First-principles data

clean Ir(111), gain peak (mostly the antisymmetric C-H stretch of CH3 bonded to Pt) in the infrared difference spectrum (after less before, reacting groups only, field normal to the surface, 20 cm-1 line width) of the step Pt(MeCp)Me3 → Pt(MeCp)Me2* + Me*, 1.0 nm² cell by r2SCAN+rVV10 (remark: not checked against measurements; other bonds also changed, which the equation doesn't show; the product may have lower forms) -> IR intensity gain per cell, expressed as a single line of equal peak height 18 km/mol
amorphous-phase Na$_{2}$Si$_{2}$O$_{5}$, reaction Na-O + H2 → Na-H + H-O of one molecule with one Na-O bond, at one 2.34 Å bond picked for a low transition state and for a low product, with the attacked Na bonded to 4 O, and the leaving O to 1 Si and 3 Na at angles of 101°, 104° and 135° to the bond, with the molecule beside it, before it reacts by r2SCAN+rVV10 (remark: a learned potential made the glass) -> Bader charge on the attacked Na atom 0.89 e, QTAIM charge of the leaving O atom -1.63 e, Bader charge on the attacking H atom of the molecule -0.03 e, QTAIM charge of the transferred H atom 0.01 e
hexagonal lanthanum(III) oxide (P-3m1, trigonal), Y–vacancy defect pair (Y$_{\mathrm{La}}$–V$_{\mathrm{O}}$), charge -1, spin 1/2, on the O site with 6 La at a mean 2.73 Å, about C1 symmetry by PBEsol on HSE06 geometries (remark: this charge is never the stable one; the defect's images may have set the spin's place) -> integrated spin density summed over all La sites 0.49 electrons, integrated spin density summed over all O sites 0.44 electrons, integrated spin density summed over all Y sites 0.07 electrons
OH-terminated α-cristobalite SiO$_{2}$(101) (4.9 single silanols/nm²), etch step (*NH)(*O)2SiF + H2O(g) → (*O)2SiF(OH)···*NH2 (H2O adding across the Si-N back bond; NH in place of one of the site's O neighbours), 1.63 nm² cell by r2SCAN+rVV10 -> zero-point correction to the activation barrier from the adsorbed state -0.09 eV, change in zero-point energy from the separated reactants to the transition state 0.01 eV, ZPVE correction to the adsorption energy before reaction 0.1 eV, ΔE$_{ZPE}$ for the reaction, from isolated reactants to product 0.17 eV